- C22H34Cu2I2O4S4 [C2/m]: r²SCAN+rVV10 principal EFG component Vzz at the I site 33.9 ×10²¹ V/m², I-site field-gradient asymmetry parameter 0.47, I quadrupolar coupling magnitude 564 MHz, frequency of the uppermost I NQR line 163 MHz
- Y(SeO3)F [P21/m]: r2SCAN principal EFG component Vzz at the Y site 0.87 ×10²¹ V/m², Y-site field-gradient asymmetry parameter 0.26, principal EFG component Vzz at the Se site -35.5 ×10²¹ V/m², Se-site field-gradient asymmetry parameter 0.16, principal EFG component Vzz at the F site 3.45 ×10²¹ V/m², F-site field-gradient asymmetry parameter 0.27
- Au2Ag5Cu [Pbam]: r2SCAN principal EFG component Vzz at the Cu site -1.79 ×10²¹ V/m², Cu-site field-gradient asymmetry parameter 0.94, Cu quadrupolar coupling magnitude 9.50 MHz, frequency of the uppermost Cu NQR line 5.41 MHz
- PbRb2P4O12 [I-4]: r2SCAN principal EFG component Vzz at the Rb site -5.14 ×10²¹ V/m², Rb-site field-gradient asymmetry parameter 0.25, Rb quadrupolar coupling magnitude 16.6 MHz, frequency of the uppermost Rb NQR line 8.38 MHz, principal EFG component Vzz at the Pb site -1.94 ×10²¹ V/m², Pb-site field-gradient asymmetry parameter 0.00
- WNiYNaO6 [P2_1]: r²SCAN+U principal EFG component Vzz at the Ni site -1.06 ×10²¹ V/m², Ni-site field-gradient asymmetry parameter 0.69, Ni quadrupolar coupling magnitude 4.16 MHz, frequency of the uppermost Ni NQR line 2.23 MHz, principal EFG component Vzz at the W site 6.99 ×10²¹ V/m², W-site field-gradient asymmetry parameter 0.70
- Bi2MnHf4 [I4/mcm]: r2SCAN principal EFG component Vzz at the Hf site 12.9 ×10²¹ V/m², Hf-site field-gradient asymmetry parameter 0.58, Hf quadrupolar coupling magnitude 1049 MHz, frequency of the uppermost Hf NQR line 217 MHz, principal EFG component Vzz at the Mn site 1.02 ×10²¹ V/m², Mn-site field-gradient asymmetry parameter 0.00
- YbRb2I4 [I4/mmm]: r²SCAN+rVV10 principal EFG component Vzz at the Rb site -1.58 ×10²¹ V/m², Rb-site field-gradient asymmetry parameter 0.00, Rb quadrupolar coupling magnitude 5.11 MHz, frequency of the uppermost Rb NQR line 2.55 MHz, principal EFG component Vzz at the Yb site -4.21 ×10²¹ V/m², Yb-site field-gradient asymmetry parameter 0.00
- Rb2SnGe3O9 [P63/m]: r2SCAN principal EFG component Vzz at the Rb site 7.46 ×10²¹ V/m², Rb-site field-gradient asymmetry parameter 0.00, Rb quadrupolar coupling magnitude 24.1 MHz, frequency of the uppermost Rb NQR line 12.0 MHz, principal EFG component Vzz at the Sn site -1.99 ×10²¹ V/m², Sn-site field-gradient asymmetry parameter 0.00
- Mn2Ni3Pt2 [C2/m]: r2SCAN principal EFG component Vzz at the Mn site -1.53 ×10²¹ V/m², Mn-site field-gradient asymmetry parameter 0.49, Mn quadrupolar coupling magnitude 12.2 MHz, frequency of the uppermost Mn NQR line 3.52 MHz
- MoVSr2O6 [P2/m]: r²SCAN+U principal EFG component Vzz at the V site -6.62 ×10²¹ V/m², V-site field-gradient asymmetry parameter 0.12, V quadrupolar coupling magnitude 8.32 MHz, frequency of the uppermost V NQR line 1.78 MHz, principal EFG component Vzz at the Mo site 0.99 ×10²¹ V/m², Mo-site field-gradient asymmetry parameter 0.71
- SnZn2Rh4Hf [P4/mmm]: r2SCAN principal EFG component Vzz at the Hf site 1.98 ×10²¹ V/m², Hf-site field-gradient asymmetry parameter 0.00, Hf quadrupolar coupling magnitude 162 MHz, frequency of the uppermost Hf NQR line 34.6 MHz, principal EFG component Vzz at the Rh site -3.60 ×10²¹ V/m², Rh-site field-gradient asymmetry parameter 0.00
- Y3GeS6 [Cmc21]: r2SCAN principal EFG component Vzz at the Ge site 2.45 ×10²¹ V/m², Ge-site field-gradient asymmetry parameter 0.03, Ge quadrupolar coupling magnitude 11.6 MHz, frequency of the uppermost Ge NQR line 1.93 MHz